DFT results

formula & symmetry & method & formation energy from the elements [eV per atom] \\
\hline
Ac2Ni2Br & P-6m2 & r2SCAN+rVV10 & -0.8 \\